Calculated properties

[BLYP] ordered Zr1.5Ti1.5Ga (P-6m2), using the Zr3Ti3Sn2 cell parameters (remark: doubtful: the average over energy may be far from the value at the Fermi level itself, and can even change the other way): N(E) within ~0.2 eV of E_F = 0.986 states/eV per atom
[PET-MAD-S 1.6 (machine-learned potential)] indium gallium oxide (InGaO3) (P61), -1% [0001] uniaxial strain: ΔE vs. the undeformed cell = 0.401 meV atom⁻¹, uniaxial stress (+ tensile, − compressive) = -0.802 GPa
[PBEsol] Ga5N2PAs2 (R3m), (0001)-plane biaxial strain: -2.4%: cell volume per atom = 16.7 Å³ per atom
[PBEsol] InSeO3F (P-1): cell volume per atom = 14.2 Å³ per atom
[HSE06] Ti2SiMoC4 (C2/m): heat of formation = -0.28 eV per atom
[PBEsol] face-centered cubic ruthenium, (111)-plane biaxial strain: +0.5%: N(E) within ~0.2 eV of E_F = 1.062 states/eV per atom, mean magnitude of the group velocity on the Fermi surface = 6.863 10⁵ m/s, ΔE vs. the undeformed cell = 1.373 meV atom⁻¹, average of the two in-plane principal stresses (tension taken as positive) = 3.673 GPa
[HSE06] Cr3Si-type V3Ge, [110], [001] shear strain component = +3.6%: computed band gap E_g = 0.00 eV [observed: unstrained V3Ge (A15, Pm-3n): band gap 0 eV (a metal, no gap)]
[r2SCAN] yttrium palladium antimonide (YPd6Sb) (P4/mmm), uniaxially strained by +2.4% along [001], zero transverse strain: mean nearest-neighbour distance = 2.842 Å, distance from yttrium to the closest atom in its first coordination shell = 2.855 Å, longest Y–X distance (X = first-shell neighbor) = 2.924 Å
[PBEsol] Zn6NPBi2 (Fm-3m) (remark: doubtful): N(E) within ~0.2 eV of E_F = 0.463 states/eV per atom
[GAM] CaTcF6 (P312) (remark: doubtful: the average over energy may be far from the value at the Fermi level itself, and can even change the other way): N(E) within ~0.2 eV of E_F = 2.026 states/eV per atom
[PBEsol] ScPt2Ga7 intermetallic (I4/mmm), (110)-plane biaxial strain: -1.2%: N(E) within ~0.2 eV of E_F = 0.276 states/eV per atom, average of the two in-plane principal stresses (tension taken as positive) = -1.734 GPa
[HSE06+D3] C12H8AgN5O3 (C2), pressure: 1.5 GPa: lattice parameter a = 26.69 Å, b = 6.290 Å, c-axis lattice parameter = 3.555 Å, crystal density = 2.114 g/cc, mean nearest-neighbour distance = 1.191 Å, distance from silver to the closest atom in its first coordination shell = 2.212 Å
[r2SCAN] KAuSe2 (P4/mbm): VRH shear modulus G = 12.06 GPa, VRH Young's modulus = 31.13 GPa, elastic modulus C11 = 32.28 GPa, elastic modulus C12 = 14.81 GPa, elastic modulus C13 = 12.93 GPa
[TM] GeHfO3 (Pm-3m): cell volume per atom = 13.5 Å³ per atom
[PBEsol] TaNb6 intermetallic (I4/mmm), (001)-plane biaxial strain: +2.4%: cell volume per atom = 17.8 Å³ per atom
[r²SCAN+D3(BJ)] copper rhodium bromide (Cu2RhBr6) (R-3), using the Cu2RhCl6 cell parameters: total magnetic moment per atom = 0.11 μB per atom
[N12-SX] niobium monoxide (NbO) (Pm-3m), [001], [110] shear strain component = +6.75%: N(E) within ~0.2 eV of E_F = 0.233 states/eV per atom
[PET-OMAD-S (machine-learned potential)] ordered ZrRhSb0.25As0.75 (P-43m), -1.5% [001] uniaxial strain: cell volume per atom = 18.8 Å³ per atom
[LDA] magnesium scandium telluride (MgSc2Te4) (Ama2): directional harmonic mean hole mass ⟨1/m_h*⟩⁻¹ = 1.448 m0
[HSE06] Ti6RuBi intermetallic (Pm-3), pressure: 6 GPa: N(E) within ~0.2 eV of E_F = 0.611 states/eV per atom
[PBEsol] magnesium zinc sulfide (MgZn6S7) (R3m): onset energy of strong light absorption (abs. coeff. 10/μm) = 3.544 eV, reflectance (589 nm) = 21.55 %, index of refraction at 589 nm = 2.733, extinction coefficient k at 589 nm = 0.011, index of refraction at 193 nm = 2.244, extinction coefficient k at 193 nm = 2.276
[rev-vdW-DF2] TaPt2S3Se3 (Cm), (100)-plane biaxial strain: +1.2%: cell volume per atom = 20.6 Å³ per atom
[PBEsol] Sn2BiAsSe5 (Cmc21), using the Sn2BiSbSe5 cell parameters: mean nearest-neighbour distance = 2.749 Å, average nearest-neighbor distance at the 6-coordinate As site = 2.736 Å
[MACE-MPA-0 (machine-learned potential)] lanthanum fluoride (LaF3) (P63/mmc), +2% [0001] uniaxial strain: ΔE vs. the undeformed cell = 3.497 meV atom⁻¹, uniaxial stress (+ tensile, − compressive) = 3.871 GPa
[r2SCAN] lead tin telluride (Pb3SnTe4) (C2/m), (001)-plane biaxial strain: +1%: effective mass of electrons = 0.15 m0
[r2SCAN] wurtzite InN (P63mc), +0.75% biaxial strain in the (0001) plane: lattice parameter a = 3.578 Å, c-axis lattice parameter = 5.694 Å, crystal density = 6.778 g/cc, mean nearest-neighbour distance = 2.172 Å, distance from indium to the closest atom in its first coordination shell = 2.172 Å, longest In–X distance (X = first-shell neighbor) = 2.177 Å [observed: unstrained InN (wurtzite, P63mc): a = 3.545, c = 5.703 Å (polycrystal, c-axis oriented), density 6.88 g/cm³ (300 K)]
[rev-vdW-DF2] GeF2O3S2 (P3121): cell volume per atom = 18.0 Å³ per atom
[r2SCAN] ordered LuAs0.5Sb0.5 (R-3m), using the Y2AsSb cell parameters: N(E) within ~0.2 eV of E_F = 0.104 states/eV per atom
[MACE-MPA-0 (machine-learned potential)] Y4AuZn intermetallic (P4/mmm), under biaxial strain of +2.4% in the (001) plane, other dimensions fixed: ΔE vs. the undeformed cell = 11.07 meV atom⁻¹, average of the two in-plane principal stresses (tension taken as positive) = 2.623 GPa
[PBEsol] FePtNi2 intermetallic (P4/mmm) (remark: doubtful): mean magnitude of the group velocity on the Fermi surface = 2.815 10⁵ m/s
[AM05] Au8In2SnPbSb4 (Cmmm): N(E) within ~0.4 eV of E_F = 0.440 states/eV per atom
[PET-OMAD-S (machine-learned potential)] Ti5WZn2 intermetallic (I4/mmm) (remark: doubtful: the cell is unstable against strain in DFT): elastic modulus C44 = 59.95 GPa, Hill-averaged Poisson ratio = 0.405, aggregate compressional wave velocity V_P = 4.566 km s⁻¹, shear sound speed (polycrystalline) = 1.825 km s⁻¹, Debye temperature from elastic constants = 246.9 K